DFT results

| Formula | System | Method | Greatest force pulling the O back [eV/Å] | Rise of the O at the greatest force [Å] | Angle of its flight from the normal (as the O comes clear) [degrees] | Kinetic energy of its lateral motion (as the O comes clear) [eV] | Kinetic energy of the slab (as the O comes clear) [eV] | Largest displacement in the slab (as the O comes clear) [Å] |
|---|---|---|---|---|---|---|---|---|
| initially clean Ge(100)-p(2×2) (asymmetric dimers) with 1.6 O/nm² added | recoil ejection of O from the surface, single trajectory, O bonded to 2 Ge atoms of the slab and 0.10 Å lower than the highest atom, given 7.325 eV of kinetic energy along the outward normal, 1.28 nm² supercell, T = 0 K | r2SCAN molecular dynamics | 4.98 | 0.80 | 33 | 0.33 | 0.33 | 0.40 |
| bare monoclinic ZrO2(-111) | recoil ejection of O from the surface, kick 50° from the outward normal at a random open azimuth to the O atom, which has 2 O-Zr bonds to the surface and is outermost, 1.33 nm² cell at 0 K, one trajectory after a recoil of 16.78 eV | r2SCAN molecular dynamics | 4.88 | 1.15 | 67 | 5.42 | 0.76 | 0.36 |
| initially bare cubic TaN(100), then modified (N replaced by O: 7.8 per nm²) | recoil ejection of O from the surface, individual trajectory of oxygen recoiling perpendicularly outward from the very top of the slab, initial kinetic energy 9.367 eV, 2 O–Ta bonds to the surface, 0 K, 0.77 nm² cell | r2SCAN molecular dynamics | 6.48 | 0.80 | 17 | 0.06 | 0.15 | 0.09 |
| chlorinated rutile TiO2(110), with 2.6 terminal Cl and 2.6 bridging Cl per nm² | recoil ejection of O from the surface, single trajectory, O bonded to 2 Ti atoms of the slab and 1.26 Å lower than the highest atom, given 8.582 eV of kinetic energy along the outward normal, 1.15 nm² supercell, T = 0 K | r2SCAN molecular dynamics | 6.62 | 0.71 | 11 | 0.02 | 0.55 | 0.26 |